DFT results

formula	symmetry	case	functional	remark	result
IrO$_2$	P4$_2$/mnm, tetragonal	Ru diffusing by the vacancy mechanism, substitutional on the Ir site, paired with an Ir vacancy, chemical potentials limited by the elemental phases or spontaneous vacancy formation, competing compounds neglected	PBEsol on r²SCAN geometries	the same calculation in r2SCAN missed its lab check; a lower path may be missing; diffusion in real samples may be far faster	activation energy of diffusion with equilibrium vacancies (Ir-rich) 7.46 eV; activation energy of diffusion with equilibrium vacancies (O-rich) 4.81 eV
clean TiC(100) surface	-	reaction H2 → H* + H*, 1.21 nm² supercell	RPBE//r²SCAN+rVV10	r2SCAN+rVV10 missed its lab check on barriers	activation barrier (from the adsorbed state) 0.86 eV; transition-state energy (relative to the separated reactants) 0.93 eV
vacancy on an O site in an Mo(110)/a-SiO$_2$/Mo(110) stack enriched by 1.8 O atoms per square nanometre	-	site coordinated to 2 Mo and 1 Si, 1.7 Å from the electrode's surface plane at interface 1, 8.9×10¹³ cm⁻²	r2SCAN	one site in one model; only metastable here; includes a wider rearrangement of the stack; only its sign was checked against measurements	shift of the electron barrier (positive if the effective work function rises) 0.14 eV
H-covered Si(111) with one adatom bound to each topmost Si	-	etch step (*Si)3SiBr + HF(g) → (*Si)2SiBrF + *SiH (HF breaking the Si-Si back bond), 1.15 nm² surface cell	RPBE//r²SCAN+rVV10	r2SCAN+rVV10 missed its lab check on barriers; other bonds change too	activation barrier (from the adsorbed state) 2.24 eV; transition-state energy (relative to the separated reactants) 2.18 eV; reverse barrier 1.83 eV